Q: What does DFT (PBEsol) give for B3 BeSe?
A: The average electron effective mass is 0.34 m0.